Calculated properties

CaScCuSe3 [P21/m], neutral Sc vacancy, 24-atom cell, from the pure elements by r2SCAN+D3(BJ) => formation enthalpy 6.9 eV
magnesium aluminium oxide [Cmcm, No. 63] by DFT (LDA) => theoretical widest gap in the density of states around E_F 5.195 eV, theoretical electronic gap between occupied and empty levels 5.195 eV
BaTiBi3 [P6_3/mmc, No. 194] by DFT-r2SCAN => DOS within ~0.4 eV of E_F 0.582 states/eV per atom
titanium aluminium carbide 312 MAX phase, Mg_Ti (6-fold site), 1 out of 24 by DFT (LDA) => DOS within ~0.4 eV of E_F 0.323 states/eV per atom